| crystal | space group | case | functional | remark | result |
|---|---|---|---|---|---|
| Nd2S2Te | P-3m1 | - | SevenNet-0 (machine-learned potential) | without LO-TO splitting | highest optical phonon frequency at Γ 221 cm-1 |
| monoclinic sodium hydroxide | - | (001) plane strained biaxially by -1% | PBE+D4 | doubtful | harmonic mean of the directional hole effective masses 1.350 mₑ |
| Cu2IrGa | Fm-3m | under an applied pressure of 15 GPa | PBEsol | - | length of lattice vector a 5.779 Å; crystallographic density Dx 13.39 g/cc; average distance from each atom to its closest neighbor 2.502 Å; shortest center-to-vertex distance in the Ir coordination polyhedron 2.502 Å; longest Ir bond length in the first coordination shell 2.502 Å; volume strain εV -6.156 % |
| tetragonal dimolybdenum nitride | - | (001) plane strained biaxially by -1.5%, remaining dimensions unchanged | PET-OMat-S (machine-learned potential) | - | strain energy 12.91 meV/atom; mean in-plane stress σ∥ (positive = tensile) -12.07 GPa |
| In2Al4N5Sb | P3m1 | at 1 GPa | rev-vdW-DF2 | - | volume strain εV -1.153 % |
| NaBiOTe | P4/nmm | - | SevenNet-l3i5 (machine-learned potential) | - | E_f -0.8 eV/atom |
| BN | P-6m2 | +3% biaxial strain in the (0001) plane | rev-vdW-DF2 | - | lattice strain Δd/d0 of the (0001) planes 0.047 % |
| Ba3HfTi2O9 | Cmmm | uniaxial strain ε = +2% along [100] | PBE | - | strain energy 4.143 meV/atom; uniaxial stress (tension positive) 5.004 GPa |
| ordered Sn0.5Si0.5O2 | Pmn2_1 | ordered, space group Pm, 33% unlike pairs | PBEsol | - | relative energy vs. Pmn21 ordering 0.002 meV/atom |
| ordered Rb0.5Li0.5BiO3 | R3 | - | MACE-MPA-0 (machine-learned potential) | - | V/N 15 Å³ per atom |
| beta-strontium disilicide | - | (001) plane strained biaxially by +1.5%, remaining dimensions unchanged | PBE | - | density of states within about 0.2 eV of the Fermi energy 0.311 states/eV per atom; strain energy 3.391 meV/atom; mean in-plane stress σ∥ (positive = tensile) 1.580 GPa |
| dinickel germanide (Ni2Ge) | P6_3/mmc | - | LDA | - | density of states within about 0.2 eV of the Fermi energy 0.638 states/eV per atom |